{"compound": "amorphous HfO2 surface with an F coverage of 6.7 nm⁻²", "system": "reaction Hf* + 4 F* + Si(CH3)3(OCH3)(g) → Hf vacancy + HfF3(OCH3)(g) + SiF(CH3)3(g) at a top Hf atom (originally bonded to 5 F and 1 O), 1.19 nm^2 surface supercell", "method": "ωB97M-V//r2SCAN+rVV10", "remark": "r2SCAN+rVV10 missed its lab check on which materials etch; one patch of a glass that a learned potential made; the surface is metastable, as it has a lower form", "total reaction energy per atom removed [eV]": 4.31}
{"compound": "a-AlOF", "system": "reaction Al* + 3 F* + Ga(NMe2)3(g) → Al vacancy + AlF2(NMe2)(g) + GaF(NMe2)2(g) at a top Al atom (originally bonded to 4 F and 2 O), rebuilt surface geometry, in-plane cell area 1.39 nm²", "method": "ωB97M-V//r2SCAN+rVV10", "remark": "r2SCAN+rVV10 missed its lab check on which materials etch; one site of one small amorphous model", "total reaction energy per atom removed [eV]": 5.56}
{"compound": "LaF3(0001) surface", "system": "reaction La* + 3 F* + CO(g) → La vacancy + LaF3(CO)(g) at a top La atom (originally bonded to 9 F), 1.33 nm^2 surface supercell", "method": "r2SCAN+rVV10", "remark": "not checked against measurements", "total reaction energy per atom removed [eV]": 5.99}
{"compound": "fluorinated anatase TiO2(101) at 10.3 F/nm²", "system": "reaction Ti* + 4 F* + 3 Al(CH3)3(g) → Ti vacancy + TiF(CH3)3(g) + 3 AlF(CH3)2(g) at a top Ti atom (originally bonded to 4 O and 2 F), 1.16 nm^2 surface supercell", "method": "r2SCAN+rVV10", "remark": "this method missed its lab check on which materials etch", "total reaction energy per atom removed [eV]": 3.94}
{"compound": "fluorinated α-Al2O3(0001), with 10.2 F per nm²", "system": "reaction Al* + 3 F* + SiBr4(g) → Al vacancy + AlF2Br(g) + SiFBr3(g) at a top Al atom (originally bonded to 3 F and 3 O), in a rebuilt form of the surface, 1.37 nm² cell", "method": "RPBE//r2SCAN+rVV10", "remark": "r2SCAN+rVV10 missed its lab check on which materials etch; the starting site has a lower form; the surface has many rebuilt forms, and lower ones may exist", "total reaction energy per atom removed [eV]": 2.58}
{"compound": "crystalline AlF3", "space_group": "R-3c", "system": "etch reaction AlF3(s) + 2 CH4(g) → AlF(CH3)2(g) + 2 HF(g)", "method": "ωB97M-V//r2SCAN+rVV10", "remark": "only r2SCAN+rVV10 has a lab check's verdict", "total reaction energy per atom removed [eV]": 6.92}
{"compound": "fluorinated monoclinic HfO2(-111), with 18.3 F per nm²", "system": "reaction Hf* + 4 F* + 4 SiCl4(g) → Hf vacancy + HfCl4(g) + 4 SiFCl3(g) at a top Hf atom (originally bonded to already come out onto the surface, 6.3 Å from its site, and has 6 F), in a rebuilt form of the surface, 1.31 nm² cell", "method": "rev-vdW-DF2//r2SCAN+rVV10", "remark": "r2SCAN+rVV10 missed its lab check on which materials etch; the surface has many rebuilt forms, and lower ones may exist; the surface is metastable, as it has a lower form", "total reaction energy per atom removed [eV]": 1.17}
{"compound": "crystalline CdF2", "space_group": "Fm-3m", "system": "etch reaction CdF2(s) + HCl(g) → CdFCl(g) + HF(g)", "method": "RPBE//r2SCAN+rVV10", "remark": "only r2SCAN+rVV10 has a lab check's verdict", "total reaction energy per atom removed [eV]": 0.73}
{"compound": "bulk NiCl2", "space_group": "R-3m", "system": "etch reaction NiCl2(s) + 2 Hhfac(g) → Ni(hfac)2(g) + 2 HCl(g)", "method": "ωB97M-V//r2SCAN+rVV10", "remark": "only r2SCAN+rVV10 has a lab check's verdict; a structure isn't fully relaxed; another spin state is close in energy", "total reaction energy per atom removed [eV]": 1.99}
{"compound": "(100)-oriented β-ZrF4 surface", "system": "reaction Zr* + 4 F* + 2 CH4(g) → Zr vacancy + ZrF2(CH3)2(g) + 2 HF(g) at a top Zr atom (originally bonded to 6 F), 1.54 nm^2 surface supercell", "method": "ωB97M-V//r2SCAN+rVV10", "remark": "r2SCAN+rVV10 missed its lab check on which materials etch", "total reaction energy per atom removed [eV]": 8.25}
{"compound": "crystalline CaF2", "space_group": "Fm-3m", "system": "etch reaction CaF2(s) + CH3COOH(g) → CaF(CH3COO)(g) + HF(g)", "method": "RPBE//r2SCAN+rVV10", "remark": "only r2SCAN+rVV10 has a lab check's verdict", "total reaction energy per atom removed [eV]": 2.92}
{"compound": "bulk CuCl2", "space_group": "C2/m", "system": "etch reaction CuCl2(s) + HCOOH(g) → CuCl(HCOO)(g) + HCl(g)", "method": "r2SCAN+rVV10", "total reaction energy per atom removed [eV]": 2.07}
{"compound": "InF3(01-12) surface", "system": "reaction In* + 3 F* + HCOOH(g) → In vacancy + InF2(HCOO)(g) + HF(g) at a top In atom (originally bonded to 6 F), 1.17 nm^2 surface supercell", "method": "rev-vdW-DF2//r2SCAN+rVV10", "remark": "r2SCAN+rVV10 missed its lab check on which materials etch", "total reaction energy per atom removed [eV]": 3.74}
{"compound": "(100)-oriented δ-ZnCl2 surface", "system": "reaction Zn* + 2 Cl* + CH4(g) → Zn vacancy + ZnCl(CH3)(g) + HCl(g) at a top Zn atom (originally bonded to 4 Cl), 1.82 nm^2 surface supercell", "method": "RPBE//r2SCAN+rVV10", "remark": "r2SCAN+rVV10 missed its lab check on which materials etch", "total reaction energy per atom removed [eV]": 2.44}
{"compound": "LiF(100) surface", "system": "reaction Li* + F* + SiBr4(g) → Li vacancy + LiBr(g) + SiFBr3(g) at a top Li atom (originally bonded to 5 F), 1.18 nm^2 surface supercell", "method": "HSE06-D3(BJ)//r2SCAN+rVV10", "remark": "r2SCAN+rVV10 missed its lab check on which materials etch", "total reaction energy per atom removed [eV]": 3.26}
{"compound": "crystalline ZrF4", "space_group": "C2/c", "system": "etch reaction ZrF4(s) + HBr(g) → ZrF3Br(g) + HF(g)", "method": "RPBE//r2SCAN+rVV10", "remark": "only r2SCAN+rVV10 has a lab check's verdict", "total reaction energy per atom removed [eV]": 0.61}